Calculated properties

[transition-state theory on r2SCAN+rVV10] Si-rich a-SiN:H with 13 at.% H (Si52N56H16 model), reaction Si-Si + HCl → Si-Cl + H-Si of one molecule with one Si-Si bond, at one representative 2.28 Å bond, attacked Si coordinated to 2 N and 2 Si, leaving Si coordinated to 2 N and 2 Si at 86°, 102° and 119° to that bond (remark: not checked against measurements; the glass is a bond-switching model; other bonds change too; may be several orders of magnitude too high; the highest of 2 saddles; the attacked bond doesn't fully break; no tunnelling or back reaction): log10 of the rate constant in s⁻¹ (once the molecule is beside the bond, 25 °C) = -5.1, log10 of the rate per bond in s⁻¹ (in equilibrium with the gas at 1 bar, 25 °C) = -17.5
[B3LYP-D4/C-PCM] wet-etch reaction in which aqueous F⁻ breaks the Si-Si bond of silicon modeled as a SiH(SiH3)2-SiH3 cluster, microsolvated by 4 extra waters, 1 mol/L etchant, associative route (remark: this method missed its lab check): Gibbs energy rise at 25 °C (between the two points that set ωB97M-V's barrier) = 125.5 kJ/mol
[PBEsol] bare Rh(111), band of the Rh-C stretch of CH3 bonded to Al and Rh (one mode per cell) at the reacting site after the step AlMe3 → AlMe2* + Me*, 1.0 nm² cell (remark: not checked against measurements; the product may have lower forms): infrared intensity (per cell, field normal to the surface) = 1.2 km/mol
[spin-polarized r2SCAN+rVV10 on geometries relaxed without spin] short-circuited HfN(111)/Hf0.5Zr0.5O2(001)/HfN(111) capacitor with a polar Pca2_1 film and Hf-terminated electrodes, abrupt monodomain MFM stack, ordered alloy of 8 cation layers, rs-HfN strained to the ferroelectric's lattice, P with respect to cubic fluorite (remark: the same calculation in HSE06 missed its lab check; the electrode is strained by up to 5.3%; the film became distorted at an interface): electron barrier (interface that the polarization points toward) = 0.41 eV
[r²SCAN] Pb-doped GaSb (F-43m, 5.5×10²⁰ cm⁻³, 3.12% of Ga sites substituted), neutral dopants in a periodic supercell, lattice constants fixed at the undoped r2SCAN+rVV10 values, without SOC (remark: not checked against measurements; its carriers are neither clearly free nor bound): theoretical change in the band gap on doping (between the host-like band edges) = -0.049 eV
[rev-vdW-DF2] reaction SiIN(C(CH3)(NCH3))(CH3)* → SiN(C(CH3)(NCH3))(CH3)* + I* on Ni/Si-terminated NiSi(010) (axes b < a < c) (remark: not checked against measurements): reaction energy (each species adsorbed separately) = -0.29 eV
[r2SCAN+rVV10] hydrogenated amorphous silicon (a-Si:H) containing 10% hydrogen (H12Si108 supercell), reaction Si-Si + HBr → Si-Br + H-Si of one molecule with one Si-Si bond, at one 2.43 Å bond picked for a low product, with the attacked Si bonded to 4 Si, and the leaving Si to 4 Si at angles of 62°, 91° and 119° to the bond (remark: this method missed its lab check on reaction energies; a learned potential made the glass; some cells of the glass have a lower form; the molecule falls apart with no barrier): reaction energy (from the free gas and the empty glass, negative if favourable) = -1.60 eV
[r²SCAN] amorphous In-Ga-O with In:Ga = 2:1, In atom (bonded to 5 O; 3.76 Å from the defect) at an O vacancy holding one H (charge +1; as H on metal; the missing O was bonded to 2 In and 1 Ga; nearest metals Ga at 2.0 Å, In at 2.1 Å, In at 2.2 Å, In at 3.4 Å and In at 3.6 Å) (remark: such values missed their lab check, which had only other elements; a learned potential made the glass; includes a lasting rearrangement of the glass): quadrupole coupling C_Q of ¹¹⁵In = -163 MHz, field-gradient asymmetry η = 0.78
[r2SCAN molecular dynamics] H/W(110) at a coverage of 28.3 atoms/nm², recoil ejection of WH from the surface, kick along the outward normal to the group WH as a whole, which has 10 W-W and 4 W-H bonds to the surface and whose W lies 1.73 Å below the highest atom, 0.85 nm² cell at 0 K, one trajectory after a recoil of 11.28 eV, the departing fragment being the kicked atoms with any ligands that hung on them, less any that have broken away: magnetic moment within the departing fragment's atomic spheres (at 16.19 fs) = 0.00 μB, magnetic moment within the departing fragment's atomic spheres (at 31.8 fs) = 0.00 μB, magnetic moment within the departing fragment's atomic spheres (at 50.73 fs) = 1.50 μB, magnetic moment within the departing fragment's atomic spheres (at 71.3 fs) = 1.92 μB, magnetic moment within the departing fragment's atomic spheres (at 96.99 fs) = 1.99 μB, magnetic moment within the departing fragment's atomic spheres (at 130.39 fs) = 2.36 μB
[LC-ωPBE-D3(BJ)/SMD//B3LYP-D4] cleavage of Si(SiH3)2F-H at the Si-H bond by OH⁻ in the presence of N(CH3)4⁺ in aqueous solution, as a model of silicon, 1 M pre-complexed etchant, +3 explicit H2O, associative route (remark: this method missed its lab check): Gibbs energy barrier at 25 °C (largest rise from the reactants or any minimum reached first) = 50.1 kJ/mol, log10 of the Eyring rate per bond in s⁻¹ (25 °C, 1 mol/L of preassociated etchant) = 4.0
[r2SCAN+rVV10] O dangling bond (backed by one Si) with added H near the interface of amorphous SiO2 on monolayer MoS2, 1.1 Å deep in a-SiO2, measured from interface 1 (remark: one site in one model; a lower structure may be missing; the same calculation in HSE06 missed its lab check): binding energy (positive if bound) relative to interstitial H 5.1 Å into the amorphous SiO2 (Fermi level at the VBM of monolayer MoS2) = 2.88 eV, binding energy (positive if bound) relative to interstitial H 5.1 Å into the amorphous SiO2 (Fermi level at mid-gap of monolayer MoS2) = 2.88 eV, binding energy (positive if bound) relative to interstitial H 5.1 Å into the amorphous SiO2 (Fermi level at the CBM of monolayer MoS2) = 2.60 eV
[r2SCAN ΔSCF on r2SCAN+rVV10 geometries] bare Ir(111), Cl atom (in Cl2MoO; bonded to Mo) of the adsorbed product of the step MoO2Cl2 → MoOCl2* + O*, coverage 0.98 per nm² (remark: not checked against measurements; the product may have lower forms): core-level Cl 2p3/2 binding-energy shift (relative to Cl bonded to Mo in gaseous MoO2Cl2, after adding the adsorbate-free surface's work function) = -2.81 eV, initial-state part of the Cl 2p3/2 shift (relative to Cl bonded to Mo in gaseous MoO2Cl2, after adding the adsorbate-free surface's work function) = -0.23 eV, final-state (screening) part of the Cl 2p3/2 shift (relative to Cl bonded to Mo in gaseous MoO2Cl2, after adding the adsorbate-free surface's work function) = -2.58 eV